First-principles data

Task: estimate the r²SCAN+rVV10 result for Li2CaGeO4 in I-42m.
Answer: asymmetry parameter of the electric field gradient at the lithium site 0.00 and quadrupole coupling constant C$_{Q}$ of ⁷Li 0.295 MHz